Calculated properties

PdBeLiBr5 (space group No. 8); r²SCAN+rVV10; lowest optical vibration: 20 cm⁻¹; highest vibration at Γ, with the longitudinal shift: 585 cm⁻¹; total width of the hyperbolic ranges: 140 cm⁻¹; lowest polar vibration: 50 cm⁻¹
B2SO6 (space group I-42d); r²SCAN+rVV10; lowest optical vibration: 113 cm⁻¹; highest vibration at Γ, with the longitudinal shift: 1375 cm⁻¹; total width of the hyperbolic ranges: 548 cm⁻¹; lowest polar vibration: 252 cm⁻¹
ordered LiI0.5Br0.5 (space group No. 129); r²SCAN+D4; lowest optical vibration: -32 cm⁻¹; highest vibration at Γ, with the longitudinal shift: 360 cm⁻¹
monoclinic NbAlO4 (space group No. 12); r²SCAN+D4; lowest optical vibration: 125 cm⁻¹; highest vibration at Γ, with the longitudinal shift: 1047 cm⁻¹; total width of the hyperbolic ranges: 612 cm⁻¹; lowest polar vibration: 223 cm⁻¹